Compound & Symmetry & System & Functional & Remark & Result \\
\hline
antifluorite Li2S & Fm-3m & - & MACE-MPA-0 (machine-learned potential) & - & longitudinal wave velocity of the polycrystalline aggregate 7.044 km s⁻¹; transverse elastic wave velocity in the polycrystal 4.414 km s⁻¹; Debye temperature derived from elastic moduli 578.2 K \\
Cr5Co & Cmmm & - & MEAM (force field) & - & lowest zone-centre optic mode frequency (negative when imaginary) 93.97 cm-1 \\
Nb7Ir & R-3m & - & WC & - & near-Fermi-level density of states (DOS, window half-width ≈ 0.4 eV) 0.846 states/eV per atom \\
Te₂Se & #160 & - & HSE06+D3 & - & calculated electronic band gap 0.79 eV \\
CN₂OTe₂ & #19 & - & r²SCAN+D3(BJ) & - & absorption edge at α = 10 μm⁻¹ 1.296 eV; reflectivity R(λ = 589 nm) 26.91 %; n(589 nm) 1.364; optical extinction coefficient at a wavelength of 589 nm 1.370; n(193 nm) 2.098; optical extinction coefficient at a wavelength of 193 nm 0.984 \\
MnZnS₂ & #156 & spins alternating (10-11) planes & GGA-PBEsol & - & average volume per atom 19.5 Å^3/atom \\
LaZnAl & P63mc & +3.38% shear strain between [11-20] and [1-100] & r²SCAN & doubtful: the average over energy may be far from the value at the Fermi level itself, and can even change the other way & near-Fermi-level density of states (DOS, window half-width ≈ 0.2 eV) 0.148 states/eV per atom \\
CuAlS2 & P-4m2 & - & HSE & doubtful: it includes the strain energy of another functional's geometry & formation energy per atom -0.96 eV/atom \\